DFT results

formula, space group, case, functional, result
monoclinic Cd2ZnS3(100) surface, "C2, No. 5", 18.0 Å film, DFT (PBEsol), theoretical smallest direct gap 1.545 eV
InAl3O6, R3, "neutral Al vacancy (site 1 of 3), 40-atom cell", DFT (PBE), mean outward shift of the defect site's first shell of neighbours 0.194 Å; largest shift of a host atom 0.221 Å